First-principles data

At the r2SCAN level, RuLiAs₂O₆ (R3) (remark: not the ground state; doubtful) shows an atomic volume of 13.3 Å3/atom.